Calculated properties

DFT (r2SCAN) predicts that CrLuO4 (C2/c) has a mean distance between the chromium site and the 4 closest atoms of 1.723 Å.